Computed values

crystal; theory; remark; result
reaction Pt(cyclo[CCHCHCHCH])* → Pt* + cyclo[CCHCHCHCH]* on Si-terminated PtSi(011) (axes b < a < c); rev-vdW-DF2; the saddle has no imaginary mode on a rigid slab; "d(Pt–C) at the transition state for the bond being cleaved 2.79 Å; transition-state net Bader charge of the adsorbate -1.88 e; ΔE_ZPE‡ for the forward reaction -0.02 eV"
reaction Pt(MeCp)(CH3)3* → Pt(CH3)3* + (MeCp)* on Pt(111); rev-vdW-DF2; -; "d(Pt–C) at the transition state for the bond being cleaved 3.25 Å; magnitude of the imaginary vibrational wavenumber at the saddle point, slab kept rigid 78 cm^-1; transition-state net Bader charge of the adsorbate 0.46 e; ΔE_ZPE‡ for the forward reaction -0.05 eV"